{"formula": "Cu3AsS4", "sg": "P-43m", "xc": "AM05", "density of states N(E) averaged over approximately EF ± 0.4 eV [states/eV per atom]": 0.378}